DFT results

Within LAK on r2SCAN geometries, a Ga atom (bonded to 4 O; 3.28 Å from the defect) at interstitial H (charge +1; as a hydroxyl; nearest metals In at 2.6 Å, Zn at 2.7 Å, Zn at 2.7 Å, Zn at 2.7 Å and Ga at 3.3 Å) in low-density a-InGaZnO4 model with ρ = 5.24 g·cm⁻³ (remark: such values missed their lab check; a learned potential made the glass; the sign means little, as η is near 1) is found to have a ⁷¹Ga quadrupolar coupling constant C_Q of 7.8 MHz.